Calculated properties

We ran r2SCAN meta-GGA on PtNi3La2P4 (space group No. 115) and found that its mean La Bader volume is 19.2 Å³, its mean Ni Bader volume is 12.1 Å³, its mean Pt Bader volume is 19.0 Å³ and its mean P Bader volume is 16.8 Å³.
We ran HSE06 hybrid DFT on PtPd5Ni6 (space group No. 71) and found that its calculated band gap E_g is 0.00 eV.
We ran r2SCAN meta-GGA on Ag3Mg9Sr (space group No. 12) and found that its ħω_p is 4.93 eV, its root mean square (RMS) electron velocity on the Fermi surface is 6.61 ×10⁵ m/s, its ρ_0λ product is 14.7 ×10⁻¹⁶ Ω m², its minimum unscreened plasma frequency is 4.76 eV, its Drude plasma energy (maximum over directions) is 5.23 eV and its ρλ product along the best axis is 13.5 ×10⁻¹⁶ Ω m².
We ran r2SCAN meta-GGA on RhSrSi3 (space group No. 107) and found that its Im ε_inter at ħω = 3 eV is 12 and its Im ε_inter at ħω = 5 eV is 8.2.